DFT results

HgZrCO [P3m1] / MACE-MPA-0 (machine-learned potential) / ΔHf: -0.56 eV atom⁻¹
PbSi3C2Ge2 [P3m1] / DFT (PBE) (remark: doubtful: it includes the strain energy of another functional's geometry) / ΔHf: 0.22 eV atom⁻¹
Cd3InAlO6 [R3m] / DFT (PBEsol) / ΔHf: -1.59 eV atom⁻¹
AgBSi [P63/mmc] / PET-OMAD-S (machine-learned potential) / ΔHf: 0.41 eV atom⁻¹
Zr3Pt [P63/mmc] / r2SCAN meta-GGA / ΔHf: -0.45 eV atom⁻¹
KZnLaH6 [P3m1] / DFT (PBEsol) / ΔHf: -0.30 eV atom⁻¹
ZrNbN2 [I41/amd] / DFT-LDA (remark: doubtful: it includes the strain energy of another functional's geometry) / ΔHf: -1.99 eV atom⁻¹
ScB5P6 [Amm2] / rev-vdW-DF2 / ΔHf: 0.16 eV atom⁻¹
Na2PbGeS4 [C2/m] / LAK (remark: doubtful: it includes the strain energy of another functional's geometry) / ΔHf: -0.74 eV atom⁻¹
Sr3NiV2O9 [P-3m1] / PBE+U / ΔHf: -2.70 eV atom⁻¹
ScInN2 [R-3m] / DFT (PBE) / ΔHf: -0.76 eV atom⁻¹
W3MoS5Se3 [Cm] / DFT (PBE) (remark: doubtful: it includes the strain energy of another functional's geometry) / ΔHf: -0.76 eV atom⁻¹